{"formula": "IFCl2", "sg": "P-1, No. 2", "xc": "vdW-DF-C09", "calculated min. direct gap [eV]": 1.298}